{"compound": "GeS2", "space_group": "I-42d", "method": "HSE06", "theoretical Eg [eV]": 3.70, "expt.": "GeS2 (amorphous): optical gap 3.07 eV (298 K, Tauc gap)"}
{"compound": "FeBiSr2O6", "space_group": "P21/c", "system": "gap: own, wavelength: 589, thickness: 500", "method": "r2SCAN+U", "theoretical optical absorption edge minus bandgap [eV]": 0.62, "theoretical Kane energy EP of the lowest direct interband transition [eV]": 0.00, "real part of the complex refractive index at 589 nm": 2.88, "refractive-index anisotropy at 589 nm": 0.041}
{"compound": "GaZnMn4", "space_group": "P3m1", "method": "r2SCAN", "remark": "the magnetic order is undecided", "largest atomic magnetic moment [Bohr magnetons]": 3.76, "Js [T]": 0.98, "modulus of the electron spin polarization P(EF) [%]": 28, "magnetic energy difference ΔE = E_other − EFM (lowest-energy other order) [meV per magnetic atom]": -58}
{"compound": "Al2N", "space_group": "Pmn21", "method": "r2SCAN", "density [g/cm3]": 3.00, "signed distance to the hull of all other phases (positive above) [meV/atom]": 48, "E_coh per atom [eV atom⁻¹]": 5.03, "N(EF) [per eV per atom]": 0.13}
{"compound": "CoInSn2", "space_group": "Immm", "method": "r2SCAN", "atomic volume [A^3/atom]": 21.6}
{"compound": "Ga7PdCa2", "space_group": "P-4m2", "method": "r2SCAN", "formation energy from the elements [eV atom⁻¹]": -0.52}
{"compound": "AlHfC", "space_group": "P3", "method": "r2SCAN", "atomic volume [A^3/atom]": 13.9}
{"compound": "Rb2PdCr2Te2Se2", "space_group": "Fmm2", "method": "r2SCAN+rVV10", "atomic volume [A^3/atom]": 29.2}
{"compound": "MgYLaO4", "space_group": "P21/c", "method": "r2SCAN+rVV10", "net magnetic moment μ [μB per atom]": 0.00}
{"compound": "Mn2Fe5Be6", "space_group": "R-3m", "method": "PBEsol", "bulk elastic modulus [GPa]": 158}
{"compound": "PdHoAs(210)", "space_group": "Pnma", "method": "r2SCAN", "surface energy [J m⁻²]": 0.96}
{"compound": "Sc2Zn2O5", "space_group": "Pnma", "method": "r2SCAN", "density [g/cm3]": 4.59, "signed distance to the hull of all other phases (positive above) [meV/atom]": 63, "E_coh per atom [eV atom⁻¹]": 5.61}